Calculated properties

At the r²SCAN level, ruthenium tetraboride (space group Pmmn, No. 59) shows a mean Bader basin volume (Ru) of 13.0 Å³ and a mean Bader basin volume (B) of 6.8 Å³.

At the r2SCAN+U level, ZnV₃O₈ (space group Cm, No. 8) shows a mean Bader basin volume (Zn) of 8.9 Å³, a mean Bader basin volume (V) of 6.7 Å³ and a mean Bader basin volume (O) of 13.4 Å³.

At the r²SCAN level, Rb₃SeF₇ (space group P4/mbm, No. 127) shows a mean Bader basin volume (Rb) of 26.0 Å³, a mean Bader basin volume (Se) of 9.4 Å³ and a mean Bader basin volume (F) of 16.1 Å³.

At the r2SCAN+rVV10 level, Tl2PuSnTe4 (space group P2/m) shows a mean Bader basin volume (Tl) of 31.4 Å³, a mean Bader basin volume (Pu) of 23.0 Å³, a mean Bader basin volume (Sn) of 24.8 Å³ and a mean Bader basin volume (Te) of 40.5 Å³.